| formula | symmetry | case | functional | mean outward relaxation of the nearest neighbours around the defect [Å] | largest host-atom relaxation distance [Å] |
|---|---|---|---|---|---|
| monoclinic In₅PAs₄ | Cm | neutral indium vacancy (VIn) (site 2 of 5), supercell size: 30 atoms | r2SCAN | -0.264 | 0.321 |
| orthorhombic cadmium zinc oxide CdZnO₂ | Pmm2 | neutral cadmium vacancy (VCd), (100) biaxial strain ε = +1% (indexed on the ordered crystal's axes), 32 atoms per cell | PBE | 0.149 | 0.202 |
| NiAs2O6 | P-31m | neutral Ni-on-As antisite, 27-atom cell | PBE | 0.025 | 0.046 |
| hexagonal zirconium nitride | P6₃/mmc | neutral nitrogen vacancy (VN), supercell size: 36 atoms | r2SCAN | 0.038 | 0.083 |
| tetragonal bismuth scandium indium nitride BiSc₂InN₄ | P4/mmm | neutral bismuth vacancy (VBi), supercell size: 32 atoms | PBEsol | 0.046 | 0.117 |
| rhombohedral cadmium tin fluoride CdSnF₆ | R3̄ | neutral tin vacancy (VSn), biaxial ε∥ = +1.2% on (0001), 32 atoms/cell | PBEsol | -0.393 | 2.036 |
| orthorhombic cadmium indium gallium oxide CdInGaO₄ | Imma | neutral oxygen vacancy (VO) (next to 1 Cd, 1 Ga and 2 In), supercell size: 28 atoms | PBE | -0.100 | 0.465 |
| cubic sodium palladium oxide NaPd₃O₄ | Pm3̄n | neutral palladium vacancy (VPd), supercell size: 32 atoms | r2SCAN | 0.053 | 0.095 |
| epsilon-cobalt monosilicide | - | neutral antisite silicon on the cobalt sublattice (SiCo), supercell size: 32 atoms | r2SCAN | 0.021 | 0.147 |
| InScO3 | R32 | neutral O vacancy (site 1 of 2), 40-atom cell | PBE | -0.078 | 0.314 |
| SnGe3Si8 | P3m1 | neutral Si vacancy (site 6 of 8), 36-atom cell | PBE | -0.275 | 0.303 |
| monoclinic tungsten titanium molybdenum telluride WTiMo₂Te₈ | Cm | neutral molybdenum vacancy (VMo), supercell size: 24 atoms | rVV10 | 0.016 | 0.477 |
| tetragonal hafnium titanium nitride HfTiN₂ | P4/mmm | neutral antisite hafnium on the titanium sublattice (HfTi), biaxial ε∥ = +2% on (001), 32 atoms/cell | PBEsol | 0.016 | 0.067 |
| InTe | Fm-3m | neutral Te-on-In antisite, 32-atom cell | PBEsol | 0.092 | 0.092 |
| rhombohedral boron subphosphide | R3̄m | neutral boron vacancy (VB) (next to 5 B and 1 P), supercell size: 28 atoms | r2SCAN | 0.025 | 0.138 |
| orthorhombic barium strontium hafnium oxide BaSrHf₂O₆ | Cmmm | neutral hafnium vacancy (VHf), supercell size: 30 atoms | r2SCAN | 0.113 | 0.495 |
| trigonal copper indium aluminum oxide Cu₂InAlO₄ | P3̄m1 | neutral antisite copper on the indium sublattice (CuIn), supercell size: 32 atoms | PBEsol | -0.085 | 0.087 |
| R-phase bismuth ferrite | - | neutral bismuth vacancy (VBi), supercell size: 30 atoms | r2SCAN | 0.264 | 0.348 |
| tetragonal GeSiO₄ | P4̄2₁m | neutral germanium vacancy (VGe), supercell size: 24 atoms | PBEsol | 0.083 | 0.111 |
| InGaAlP3 | Cm | neutral Al-on-P antisite (next to 2 Al, 1 Ga and 1 In), 36-atom cell | PBE | 0.128 | 0.192 |
| monoclinic lithium cobalt oxide LiCo₃O₆ | C2/m | neutral cobalt vacancy (VCo) (site 2 of 2), supercell size: 30 atoms | PBEsol | 0.147 | 1.672 |
| trigonal sodium lithium tantalum oxide NaLiTa₂O₄ | P3̄m1 | neutral antisite sodium on the lithium sublattice (NaLi), biaxial ε∥ = -0.8% on (0001), 32 atoms/cell | PBE | 0.074 | 0.077 |
| orthorhombic ZnMgGe₂O₆ | Pmc2₁ | neutral zinc vacancy (VZn), supercell size: 40 atoms | PBE | 0.126 | 0.198 |
| tetragonal calcium carbide | I4/mmm | neutral calcium vacancy (VCa), supercell size: 48 atoms | r2SCAN | 0.053 | 0.125 |